Computed values

PBEsol+DMFT run on TiTaRe4 [F-43m] finished: maximum long-time d-shell magnetic moment in the paramagnetic phase = 0.205 μB, instantaneous d-shell moment (maximum over sites) = 1.606 μB, mass enhancement factor = 1.058
PBEsol+DMFT run on TaTiCo6 [I4mm], 1 + 1 superlattice finished: maximum long-time d-shell magnetic moment in the paramagnetic phase = 0.392 μB, instantaneous d-shell moment (maximum over sites) = 1.611 μB, mass enhancement factor = 1.588
PBEsol+DMFT run on orthorhombic Cr2B3 [Cmcm] finished: maximum long-time d-shell magnetic moment in the paramagnetic phase = 0.348 μB, instantaneous d-shell moment (maximum over sites) = 1.912 μB, mass enhancement factor = 1.313
PBEsol+DMFT run on hexagonal Hf6MnInBi [P-6] finished: maximum long-time d-shell magnetic moment in the paramagnetic phase = 0.417 μB, instantaneous d-shell moment (maximum over sites) = 2.018 μB, mass enhancement factor = 1.094
PBEsol+DMFT run on ZrRhPdAg [Pmmm] finished: maximum long-time d-shell magnetic moment in the paramagnetic phase = 0.027 μB, instantaneous d-shell moment (maximum over sites) = 1.169 μB, mass enhancement factor = 1.013
PBEsol+DMFT run on hexagonal MnAl2Ga [P63/mmc] finished: maximum long-time d-shell magnetic moment in the paramagnetic phase = 1.114 μB, instantaneous d-shell moment (maximum over sites) = 2.156 μB, mass enhancement factor = 1.993
PBEsol+DMFT run on hexagonal Ba2Co3Rh3Pb4 [P6/mmm], 2/2 superlattice finished: maximum long-time d-shell magnetic moment in the paramagnetic phase = 0.687 μB, instantaneous d-shell moment (maximum over sites) = 1.455 μB, mass enhancement factor = 2.329
PBEsol+DMFT run on orthorhombic NbVFe [Pmmn], 2/2 superlattice finished: maximum long-time d-shell magnetic moment in the paramagnetic phase = 0.239 μB, instantaneous d-shell moment (maximum over sites) = 1.858 μB, mass enhancement factor = 1.309